{"formula": "Co2FeAl", "sg": "Fm-3m", "case": "aluminum-site silicon, 1/8 substitution", "xc": "GGA-PBEsol", "total spin moment m_s of the cell [Bohr magnetons]": 40.29, "maximum spin magnetic moment on a single atom [Bohr magnetons]": 2.752}
{"formula": "neodymium dioxide", "sg": "C2/m", "xc": "GGA-PBEsol", "lattice constant a [Å]": 6.603, "b-axis lattice constant [Å]": 3.983, "c [Å]": 6.388, "crystallographic density D_x [g cm⁻³]": 7.035, "mean nearest-neighbour (NN) spacing [Å]": 2.042, "mean nearest-neighbour (NN) distance of neodymium for a coordination number of 7 [Å]": 2.410}
{"formula": "SrNi2Mg3", "sg": "P6/mmm", "xc": "PET-OMat-S (machine-learned potential)", "elastic stiffness coefficient c44 [GPa]": 36.43, "Poisson's ratio (Voigt–Reuss–Hill average)": 0.273, "longitudinal acoustic velocity (polycrystalline average) [km s⁻¹]": 4.780, "v_t (polycrystal) [km s⁻¹]": 2.673, "Θ_D (elastic) [K]": 322.4}
{"formula": "Ag5F3Br2", "sg": "C2/m", "case": "neutral silver interstitial, 30 atoms per supercell, pure elements as reference", "xc": "GAM", "remark": "doubtful: it includes the strain energy of another functional's geometry", "E_form [eV]": 2.06}